DFT results

Calculations on Fr2RbIrF6 (space group Fm-3m) with r²SCAN yield a mean electron mass of 2.50 m_e. Calculations on KCeAgSe3 (space group P21/m) with r2SCAN+rVV10 yield an electron mass (along b) of 34 m_e. Calculations on Na3PuV2S6 (space group C2/m) with r²SCAN yield a nearest neighbours (V–S) of 2.50 Å, a nearest neighbours (Pu–S) of 2.69 Å and a nearest neighbours (Na–S) of 2.74 Å. Calculations on Cs2K3CuSb2 (space group R-3m) with r2SCAN+rVV10 yield a mean Bader basin volume (Cs) of 38.7 Å³, a mean Bader basin volume (K) of 25.1 Å³, a mean Bader basin volume (Cu) of 23.5 Å³ and a mean Bader basin volume (Sb) of 62.7 Å³. With r²SCAN, we obtain for HfRhIr (space group P63/mmc) a states at Fermi level with spin-orbit coupling of 0.49 per eV per atom and a cohesive energy with spin-orbit coupling of 6.73 eV/atom. Calculations on Ca2BiF (space group P4/nmm) with r²SCAN yield a bulk over shear modulus of 1.73, a longitudinal sound speed of 4.00 km/s, a transverse sound speed of 2.28 km/s, a mean sound speed of 2.54 km/s, a Debye temperature of 261 K and a minimum lattice thermal conductivity of 0.57 W/(m K). With r²SCAN, we obtain for MnP-type iron arsenide (space group Pnma) a wavelength (dip in reflectance) of 400 nm and a reflectance (dip in reflectance) of 48 %. Calculations on LiHC2O2 (space group P-1) with r2SCAN shifted to the HSE06 gap yield a refractive index at long wavelengths of 1.69, an electronic permittivity of 2.86, a refractive index at 589 nm of 1.73, a birefringence at long wavelengths of 0.405, a birefringence at 589 nm of 0.455 and a Abbe number of 24. Calculations on MgAu2Sn (space group Cmcm) with r²SCAN yield an electrons per atom (filled shells, Au 5d) of 9.7, a band centre from the Fermi level (filled shells, Au 5d) of -5.08 eV, an electrons per atom (filled shells, Sn 5s) of 1.8, a band centre from the Fermi level (filled shells, Sn 5s) of -7.05 eV, an electrons per atom (filled shells, Sn 5p) of 2.8 and a band centre from the Fermi level (filled shells, Sn 5p) of -3.61 eV. Calculations on SnV3Cl8 (space group R-3m) with r2SCAN+U+rVV10 yield a hole mass (in the ab plane) of 3.9 m_e. With r²SCAN, we obtain for Ti2Ni2Ag (space group P4/mbm) (remark: metallic, and in good metals electrons carry most of the heat) a bulk over shear modulus of 2.54, a longitudinal sound speed of 5.60 km/s, a transverse sound speed of 2.85 km/s, a mean sound speed of 3.19 km/s, a Debye temperature of 393 K and a minimum lattice thermal conductivity of 1.1 W/(m K). Calculations on RbZnAuSe2 (space group Cmme) with r2SCAN+rVV10 yield an energy above hull of 9 meV/atom, a cohesive energy of 3.17 eV/atom, a density of 6.25 g/cm³ and a formation energy with spin-orbit coupling of -0.811 eV/atom.